MgLi<sub>2</sub>SiSe<sub>4</sub> (space group I-4, tetragonal) by DFT-r2SCAN => ΔH<sub>f</sub> -1.14 eV per atom
Li5Nb5W3O24 (space group R3) by DFT-r2SCAN (remark: without LO-TO splitting) => highest-frequency Γ mode without LO–TO splitting 964 cm⁻¹
Ru<sub>2</sub>LaGe<sub>2</sub> (space group I4/mmm, tetragonal) by phonons alone in r²SCAN, at 300 K => electron λ<sub>mfp</sub> (300 K, r2SCAN) 9.4 nm
PaDyN<sub>2</sub> (space group R-3m, rhombohedral) by PBEsol, Reuss's bound at 300 K => PBEsol-calculated K<sub>Reuss</sub> at 300 K 193 GPa
Ba2ZrS4 (space group I4/mmm) by r²SCAN+rVV10 => min. optical phonon freq. 58 cm⁻¹, highest Γ-point phonon frequency including LO–TO splitting 439 cm⁻¹
YbGa (space group Pm-3m) by DFT-r2SCAN => Drude plasma frequency calculated with r2SCAN 4.64 eV, r2SCAN resistivity of a square wire of width 8 nm at 300 K 24.3 uOhm cm, Ziman resistivity ρ<sub>e</sub>-ph at T = 77 K 3.07 uOhm cm, r2SCAN relative temperature coefficient of the electron-phonon resistivity, d(ln ρ)/dT, at 300 K 0.346 % per K, Drude momentum relaxation time at T = 300 K calculated with r²SCAN 14.9 fs, maximum-to-minimum directional resistivity ratio from the r²SCAN functional 1
BaTl<sub>2</sub>O<sub>4</sub> (space group Pnma, orthorhombic) by DFT-r2SCAN => ΔH<sub>f</sub> -1.44 eV per atom
Cs<sub>6</sub>O<sub>2</sub>Te (space group P31m, trigonal) by r²SCAN+rVV10 => average volume per atom 41.1 A^3/atom